Simulation summary

[HSE06 on r2SCAN geometries] amorphous gallium zinc oxide with an atomic Ga:Zn ratio of 1:1, Ga atom (bonded to 4 O; 3.14 Å from the defect) at interstitial H (charge -1; as H on metal; nearest metals Ga at 1.5 Å, Zn at 2.1 Å, Ga at 2.7 Å, Zn at 2.9 Å and Ga at 3.1 Å) (remark: such values missed their lab check; a learned potential made the glass; usually not the lowest form at this charge; includes a lasting rearrangement of the glass): ⁷¹Ga quadrupole coupling C_Q (eQV_zz/h) = -11.8 MHz
[r2SCAN molecular dynamics] rearranged amorphous InGaZnO4 with OH, then modified by adding 5.2 HF per nm², recoil ejection of F from the surface, single trajectory, F bonded to 1 surface Zn atom and 0.69 Å lower than the highest atom, given 6.383 eV of kinetic energy along the outward normal, 1.16 nm² supercell, T = 0 K (remark: the fragment may still share charge with the slab where its flight was stopped; a learned potential made the glass): net upward shift of the fluorine atom 56.75 fs into the trajectory = 3.56 Å, net upward shift of the fluorine atom 67.25 fs into the trajectory = 4.02 Å, net upward shift of the fluorine atom 79.25 fs into the trajectory = 4.52 Å
[r2SCAN ΔSCF on r2SCAN+rVV10 geometries] clean (-111) face of ZrO2 in the monoclinic phase, C atom (bonded to 3 H and In, and to Zr of the surface) of intact adsorbed InMe3, adsorbed at an areal density of 0.75/nm² (remark: its lab check passed, but had no case like this): C 1s binding energy (referenced to the vacuum level of the adsorbate-free surface, calibrated to one measured line) = 288.38 eV
[r2SCAN+rVV10] Si(100)-(2×1), with one H on each dimer atom, band of the bend of SiH bonded to three Si (8 modes per cell) at the reacting site after the step Si-H* + Ru(EtCp)(dmpd) → Si-Ru(EtCp)* + Hdmpd (dmpd = 2,4-dimethylpentadienyl), 1.2 nm² cell (remark: the product may have lower forms): intensity-weighted mean harmonic frequency = 623 cm⁻¹, harmonic wavenumber ν̃ of the deuterated analogue (D instead of H) = 462 cm⁻¹
[HSE06 ΔSCF on r2SCAN+rVV10 geometries] hydroxylated monoclinic HfO2(001), with 7.6 bridging OH per nm², surface Hf atom (bonded to 6 O, and to O of the adsorbate; 1.1 Å below the adsorbate-free surface's top heavy atom) beside intact adsorbed acetic acid, coverage 0.95 per nm² (remark: its lab check passed, but had no case like this; at best metastable, as a reacted form is lower; less sure for a transition metal in a compound): ΔBE(Hf 4f7/2) vs. the substrate peak = 0.07 eV
[binary-encounter-Bethe (BEB) theory on G0W0 levels//ωB97X-D3(BJ)] gaseous Ta(NtBu)(NMe2)3, name: (tert-butylimido)tris(dimethylamido)tantalum (remark: not checked against measurements): total ionization cross section at an incident electron energy of 50 eV = 44.5 Å², total ionization cross section at an incident electron energy of 70 eV = 46.7 Å², total ionization cross section at an incident electron energy of 100 eV = 45.2 Å², total ionization cross section at an incident electron energy of 200 eV = 35.6 Å², total ionization cross section at an incident electron energy of 500 eV = 20.7 Å², total ionization cross section at an incident electron energy of 1000 eV = 12.5 Å²
[r2SCAN + T-matrix and Boltzmann transport] zinc-blende AlP, Ta on the Al site (TaAl), defect charge +2, conc. 1E20 cm-3, temp. 300 K, relaxation-time approx., w/o free-carrier scattering (remark: this method missed its lab check on dopants that give free carriers; the defect's scattering is probably a little low): phonon frequency at 50% thermal conductivity accumulation = 3.8 THz, cutoff phonon mean free path for 50% accumulation of κ_lat = 53 nm
[dielectric-dependent r2SCAN hybrid on r2SCAN geometries] GaAs (F-43m), interstitial Ni at the Ga core of the Frank partial of vacancy type, Burgers vector 1/3⟨111⟩, line along ⟨110⟩, fault plane (111), lowest core structure found, one defect per 16.0 Å of line (remark: the same calculation in r2SCAN missed its lab check in Si; includes the potential of a charged line, which depends on the cell): binding energy to the dislocation (positive = attractive) for a mid-gap Fermi level, charge state +1 at the core and 0 in the bulk = 0.83 eV
[RPBE on r2SCAN+rVV10 geometries] P4mm BaTiO3(001) ferroelectric capacitor with RuO2-terminated SrRuO3(001) top and bottom electrodes in short circuit, 17 cation planes thick, ending in BaO, cubic perovskite SrRuO3 strained to fit the film, abrupt single-domain model, with La in place of all the outermost cations at its top interface, polarized away from the top interface, reached by spontaneous reversal from the opposite polarity (remark: not checked against measurements; sensitive to spin; a band edge is near the Fermi level in r2SCAN+rVV10, so carriers may spill into the film; sensitive to spin in the reference capacitor): shift of the top interface's electron barrier from the stoichiometric interface's (with the stoichiometric capacitor polarized the opposite way) = 0.11 eV
[rev-vdW-DF2] decomposition of CH3CH2OH* to CH2CH2OH* + H* over Ir(111) in the presence of coadsorbed cyclopentadienyl (Cp) at 1.9 nm⁻², surface cell area 1.61 nm² (remark: this method missed its lab check on clean surfaces' barriers; the layer has a lower arrangement that the search missed): forward barrier Ea,fwd, referenced to the adsorbed reactant = 0.83 eV, reverse Ea relative to isolated adsorbed products = 0.98 eV
[r2SCAN meta-GGA] amorphous In-Ga oxide (In:Ga = 3:1), O atom (neighbours In at 2.10 Å (which has 5 O), In at 2.14 Å (5 O), In at 2.18 Å (5 O); 2.86 Å from the defect) at an O vacancy (charge +2; the missing O was bonded to 4 In; nearest metals In at 2.2 Å, In at 2.4 Å, In at 2.7 Å, In at 2.7 Å and In at 3.3 Å) (remark: such values missed their lab check; a learned potential made the glass; includes a lasting rearrangement of the glass): oxygen-17 quadrupolar coupling C_Q = 5.14 MHz, electric-field-gradient (EFG) asymmetry η = 0.39
[r2SCAN meta-GGA] amorphous indium gallium oxide with an atomic In:Ga ratio of 1:2, 12 non-hydroxyl O atoms (those within 4 Å of the defect) at interstitial H (charge -1; as a hydroxyl; nearest metals Ga at 2.4 Å, Ga at 2.4 Å, Ga at 2.5 Å, Ga at 2.7 Å and In at 2.9 Å) (remark: not checked against measurements; a learned potential made the glass; metals trap two of the electrons, and in HSE06 such forms are almost never as stable as charge +1; includes a lasting rearrangement of the glass; without the cell's charged background, about 0.2 eV higher per unit of positive charge): mean O 1s binding energy shift in the initial-state approximation, relative to the same atoms without the defect = 0.07 eV
[DD-PBE0 on HSE06 geometries] θ-Al2O3 (C2/m), N on O's site next to a vacancy of Al, charge -2, spin 1, on the Al site with 4 O at a mean 1.77 Å and the O site with 3 Al at a mean 1.83 Å, about Cs symmetry, nucleus: Al with 5 O at 1.84 to 2.09 Å and 1 N at 1.93 Å, 1.93 Å from the atom with the most spin, mean of 2 alike: ²⁷Al CQ = -4.11 MHz, Voronoi spin population of the atom = 0.008 electrons
[PW6B95-D3(BJ)//ωB97X-D3(BJ)] reactant complex (RC) for the ligand-exchange reaction VCl4 + Al(C2H5)3 → V(C2H5)Cl3 + Al(C2H5)2Cl in the gas phase, doublet state (remark: not checked against measurements): H(298 K) − ΣH(free reactants, 298 K) = -34.5 kJ/mol
[ωB97M-V/SMD//B3LYP-D4] the aqueous cleavage of the In-As bond of In(OH)2(H2O)-AsH2 (a cluster model of InAs) by OH⁻, 1 further explicit water, etchant at 1 mol/L, hydrolysis (remark: this method missed its lab check; the change with temperature is unreliable; the metal has fewer neighbors than in many solids, so may react far more easily than its film; the metal may hold too few waters; with so few waters the barrier may be far off; ωB97M-V's barriers on metals are below measured ones): activation free energy at 80 °C (largest rise from the reactants or any earlier minimum) = 106.0 kJ/mol, log10 of the pseudo-first-order Eyring rate constant per bond in s⁻¹ at 80 °C and 1 mol/L etchant = -2.8
[r2SCAN on rescaled RPBE geometries] Co (Fm-3m), interstitial P (P_i), ferromagnetic, p(P2) = 1 bar, assuming no compound formation (remark: not checked against measurements; this functional tends to overestimate metals' moments): log₁₀ solubility of P (P/host atomic ratio) at 100 °C = -28.2, log₁₀ solubility of P (P/host atomic ratio) at 400 °C = -17.5, log₁₀ solubility of P (P/host atomic ratio) at 800 °C = -12.4
[r2SCAN+rVV10//rev-vdW-DF2] SiHCl2 on Si-precovered (11.8 nm⁻²), Si-terminated TaSi2(10-12), surface cell area 1.53 nm² (remark: the same calculation in rev-vdW-DF2 missed its lab check on clean surfaces): E_f [HCl(g)/SiH4(g)/H2(g) reference] = -2.66 eV
[r2SCAN ΔSCF] C-type Y2O3, Hf–Ge complex (HfY–GeY), charge -2, on the Y site with 6 O at 2.28 Å and the Y site with 6 O at 2.25 to 2.33 Å, atom: O with 1 Hf at 1.97 Å and 2 Y at 2.20 to 2.31 Å, 2.0 Å from the defect (remark: such values missed their lab check): ΔBE(O 1s) vs. defect-free bulk = -0.99 eV, initial-state term of ΔEB(O 1s) (defective minus perfect crystal) = -0.86 eV, final-state term of the O 1s CLS (referenced to the defect-free bulk) = -0.13 eV
[HSE06 hybrid DFT] wurtzite AlN, vacancy–Zr complex (VN–ZrAl), charge state -1, total spin 1/2, point group approx. Cs: spin population summed over all Al atoms = 0.41 electrons, spin population summed over all N atoms = 0.23 electrons, spin population summed over all Zr atoms = 0.35 electrons
[DFT (PBEsol)] α-cristobalite SiO2(101) with 4.9 single silanols per nm², band of the antisymmetric C-H stretch of CH2 bonded to two C (one mode per cell) at the reacting site after the step Ru(chd)(CO)3 → Ru(chd)(CO)2* + CO (chd = 1,3-cyclohexadiene), 1.6 nm² cell (remark: such values missed their lab check in r2SCAN+rVV10; the product may have lower forms): vibrational frequency in the harmonic approximation = 3001 cm⁻¹
[r2SCAN meta-GGA] C on O's site with added H near the interface of amorphous Al2O3 on amorphous InGaZnO4, 3.5 Å into the amorphous InGaZnO4 from interface 2 (remark: one site in one model; a metastable level in HSE06; the glass itself may hold the carrier; includes a wider rearrangement of the stack; an unsure charge correction; the same calculation in HSE06 missed its lab check): thermodynamic charge-state transition energy (+4/+3) measured from the valence band top of amorphous InGaZnO4 = 0.56 eV, thermodynamic charge-state transition energy (+2/+1) measured from the valence band top of amorphous InGaZnO4 = 1.42 eV
[ωB97M-V/SMD//B3LYP-D4] Si–O bond cleavage in Si(OSiH3)2(OH)-OH (SiO2 cluster model) by two HF molecules in aqueous solution, associative mechanism, 3 additional explicit waters, preformed etchant complex at 1 mol/L (remark: this method missed its lab check): activation free energy at 25 °C (largest rise from the reactants or any earlier minimum) = 60.4 kJ/mol, log10 of the pseudo-first-order Eyring rate constant per bond in s⁻¹ at 25 °C and 1 mol/L preassociated etchant = 2.2
[RPBE//rev-vdW-DF2] reaction AlI2* → AlI* + I* on Al-terminated D023-ZrAl3(110): forward barrier Ea,fwd, referenced to the adsorbed reactant = 0.15 eV
[LDA on r2SCAN+rVV10 geometries] the 180° domain wall on (010) in polar orthorhombic (Pca21) Zr0.750Ti0.250O2, with the tetragonal pattern reversed and the polar layers in register, which is locally Pbca, one random arrangement of 168 sites (remark: not checked against measurements): γDW = -1 mJ/m²
[RPBE on r2SCAN geometries] Hf (P63/mmc), Fe migration by the interstitial mechanism (remark: the same calculation in r2SCAN missed its lab check): highest saddle-point energy relative to the substitutional solute = 0.80 eV
[RPBE on r2SCAN+rVV10 geometries] one Bi atom on free-standing monolayer 1H-MoS2 with Re in place of one Mo (remark: the same calculation in r2SCAN+rVV10 missed its lab check; may not be converged): binding energy at the most stable site, relative to the free atom (positive = bound) = 0.21 eV, energy relative to an adatom on the pristine sheet at its deepest site = -0.26 eV
[optB88-vdW//rev-vdW-DF2] elementary step SiH4* → SiH3* + H* on F-covered Ru(0001) with 11.8 preadsorbed F atoms per nm², surface cell area 1.02 nm² (remark: the same calculation in rev-vdW-DF2 missed its lab check on clean surfaces' barriers; the barrier may be too high, as the path starts above the reactants' lowest state; the layer rearranges into a higher form than its reference, and a lower one may exist; a lower path, on which other bonds change too, may exist; the barrier may be too low, as DFT didn't follow the whole path): forward barrier Ea,fwd, referenced to the adsorbed reactant = 0.89 eV
[DD-PBE0 on HSE06 geometries] beta-Si3N4, Hg on the Si site (HgSi), charge -1, spin 1/2, about Cs symmetry, nucleus: N with 2 Si at 1.66 Å and 1 Hg at 2.07 Å, 3.19 Å from the atom with the most spin: isotropic hyperfine parameter A_iso of ¹⁴N = 13.8 MHz, ¹⁴N anisotropic hyperfine constant b (A∥ = a + 2b) = 5.18 MHz, CQ(¹⁴N) = -2.20 MHz, Voronoi spin population of the atom = 0.098 electrons
[transition-state theory on rev-vdW-DF2//r2SCAN+rVV10] GaN(10-10) surface terminated by one NH2 per top-layer Ga and one H per top-layer N, reaction N-GaMe2* + NH2 → N-GaMe(NH2)* + Me (ligand's substitution by a radical; following N-H* + GaMe3 → N-GaMe2* + CH4; the grafted Ga is bonded to one N and one NH2 of the surface), 0.99 nm² surface cell (remark: not checked against measurements): log10 of the rate in s⁻¹ per unoccupied site for gas-phase reactant at 1 Torr crossing the barrier at 100 °C = -6.0, log10 of the rate in s⁻¹ per unoccupied site for gas-phase reactant at 1 Torr crossing the barrier at 200 °C = -4.3, log10 of the rate in s⁻¹ per unoccupied site for gas-phase reactant at 1 Torr crossing the barrier at 300 °C = -3.1, log10 of the rate in s⁻¹ per unoccupied site for gas-phase reactant at 1 Torr crossing the barrier at 400 °C = -2.2, log10 of the rate coefficient in s⁻¹ for crossing the barrier out of the adsorbed state at 100 °C = 1.0, log10 of the rate coefficient in s⁻¹ for crossing the barrier out of the adsorbed state at 200 °C = 3.0
[PBEsol on HSE06 geometries] zinc-blende GaP, H–Zn complex (H_i–Zn_Ga), charge -1, spin 1/2, about Cs symmetry, nucleus: P with 4 Ga at 2.36 to 2.38 Å, 2.38 Å from the atom with the most spin (remark: this charge is never the stable one; the isotropic part lacks core polarization; in a test radical the isotropic part was over 25% off the all-electron value): isotropic component of the phosphorus-31 hyperfine tensor = 114 MHz, dipolar ³¹P hyperfine coupling T (A∥ = A_iso + 2T) = 13.4 MHz
[HSE06 ΔSCF] amorphous InGaZnO4 with an amorphous SiO2 overlayer (model #2), Zn atom (bonded to 4 O at 1.93 to 2.12 Å; 1.9 Å from the defect's centre; 2.1 Å into the amorphous InGaZnO4 from the interface) at N on O's site with added H (charge +5; spin moment 1 μB; 0.9 Å into the amorphous InGaZnO4 from the interface) in a stack (remark: atoms' shifts narrowly missed their lab check; one small model of the interface; the mean of any spin-split line; includes a wider rearrangement of the stack; an unsure alignment; atoms move off their sites): Zn 2p binding energy shift with respect to the same atom without the defect = 1.58 eV
[HSE06 on r2SCAN geometries] amorphous In-Zn oxide (In:Zn = 2:1), In atom (bonded to 6 O; 3.71 Å from the defect) at an O vacancy holding one H (charge +1; as H on metal; the missing O was bonded to 3 In; nearest metals In at 2.0 Å, In at 2.3 Å, In at 2.4 Å, In at 3.1 Å and In at 3.2 Å) (remark: such values missed their lab check, which had only other elements; a learned potential made the glass; the structure isn't a minimum in HSE06): ¹¹⁵In quadrupolar coupling constant C_Q = 179 MHz